DFT results

aqueous complex formation ([Hg(H2O)6]^2+ + C2H8N2 = [Hg(C2H8N2)(H2O)4]^2+ + 2 H2O), ligand, in any protonation state: ethylenediamine
functional: ωB97M-V/SMD//B3LYP-D4 with 12 explicit outer waters
remark: this method missed its lab check; the method's mean absolute error on like measurements is 1.8 log units; a structure keeps a stray imaginary mode
log₁₀ K_bind (25 °C): 13.5
standard Gibbs free energy change for the reaction at 25 °C: -76.9 kJ mol⁻¹

[Al(H2O)6]3+ + C2H3O3- = [Al(C2H3O3)(H2O)4]2+ + 2 H2O (aqueous), ligand, in any protonation state: glycolate
functional: LC-ωPBE-D3(BJ)/SMD//B3LYP-D4 with no outer waters
remark: the same calculation in ωB97M-V/SMD missed its lab check; the method's mean absolute error on like measurements is 8.8 log units
log₁₀ K_bind (25 °C): 12.3